Simulation summary

Task: estimate the ωB97X-D3(BJ) result for the gas-phase adduct of Si(CH3)2(OH)2 with H2O preceding protonolysis to Si(CH3)(OH)3 and CH4 (singlet).
Answer: S − ΣS(free reactants) at 298 K, 1 bar -126.5 J/(mol K) and Hirshfeld fragment charge (first reactant) -0.01 e

Q: What does ωB97X-D3(BJ) give for the reactant complex of the gas-phase oxidative addition Cu(acac) + Si2H6 → Cu(SiH3)2(acac) (singlet; acac: acetylacetonate)?
A: The S − ΣS(free reactants) at 298 K, 1 bar is -144.9 J/(mol K), the r(Cu–H) for the extra bond linking the two reactants is 1.61 angstrom, the Mayer bond order of the extra copper–hydrogen bond connecting the two reactant fragments is 0.39 and the Hirshfeld fragment charge (first reactant) is 0.02 e.

Q: What does ωB97X-D3(BJ) give for the reactant complex of the gas-phase ligand exchange Rh(hfac)(CO)2 + AlCl3 → RhCl(CO)2 + Al(hfac)Cl2 (singlet; hfac: hexafluoroacetylacetonate)?
A: The S − ΣS(free reactants) at 298 K, 1 bar is -170.1 J/(mol K) and the Hirshfeld fragment charge (first reactant) is 0.31 e.

Q: What does ωB97X-D3(BJ) give for the reactant-side complex (gas-phase silylation, PtCl2(CO)2 + Si2Cl6 → Pt(SiCl3)Cl(CO)2 + SiCl4) (singlet)?
A: The S − ΣS(free reactants) at 298 K, 1 bar is -156.6 J/(mol K) and the Hirshfeld fragment charge (first reactant) is -0.04 e.